AuIrTe2 in R-3m, #166 | DFT-HSE06 | mean distance to the nearest neighbour: 2.604 Å | lattice constant a: 4.018 Å | lattice constant c: 23.23 Å | mean distance from the Te site to its 4 nearest neighbours: 2.635 Å
TeZn in F-43m, #216, shear strain of +3% between the [001] and [110] directions | DFT-r2SCAN | mean distance to the nearest neighbour: 2.634 Å | shortest distance from Zn to its first shell of neighbours: 2.634 Å | longest distance from Zn to its first shell of neighbours: 2.660 Å